compound & symmetry & system & method & remark & result \\
\hline
ordered PbSnS0.5Se1.5 & P4mm, No. 99 & (110) facet, 11.9 Å thick film & PBEsol & - & surface energy 0.2 J/m2 \\
K2SrZn2Se2S2 & Cm & - & PBEsol & - & volume 26 Å³/atom \\
MgScTaO5 & Amm2 & N substituting for O (site 2 of 6), 1 in 30 & DD-PBE0 & - & calculated gap between filled and empty levels 3.126 eV; net spin moment of the cell 1 μB; largest spin moment on one atom 0.662 μB \\
AcFBrI & - & S substituting for F in a sheet, 1 in 9 & PBEsol & - & net spin moment of the cell 1 μB; largest spin moment on one atom 0.471 μB \\
Cu6BiAsS8 & F-43m, No. 216 & - & PET-MAD-S 1.6 (machine-learned potential) & - & bulk modulus 76 GPa \\
SrScPd2Al & I-4m2 & neutral Pd vacancy, 25-atom cell, from the pure elements & SevenNet-0 (machine-learned potential) & - & formation energy 1.9 eV \\
Sc4Au3Sn & R-3m, No. 166 & - & r²SCAN & - & density of states within about 0.4 eV of the Fermi level 0.667 states/eV per atom \\
Ba4Sr4Ca5 & I4/m, No. 87 & - & vdW-DF2 & doubtful: it includes the strain energy of another functional's geometry & formation energy 0.0 eV/atom \\
La4RuGa2 & P1, No. 1 & neutral ruthenium-on-lanthanum antisite (site 4 of 8), 28-atom supercell, elemental reference states & OFR2 & doubtful: it includes the strain energy of another functional's geometry & formation energy 1.5 eV \\
anticotunnite Mg2Si & - & cadmium incorporated on the magnesium sublattice (13-fold site), sublattice concentration 1/32 & vdW-DF2 & doubtful: it includes the strain energy of another functional's geometry & substitution energy 0.8 eV \\
CoCu7 & P21/m, No. 11 & (010) facet, 3.7 Å thick film & PBEsol & - & net magnetic moment 0.2 μB/atom \\
MgCu2P2O8 & C2, No. 5 & - & HSE06 & doubtful & calculated widest gap near the Fermi level 3.599 eV \\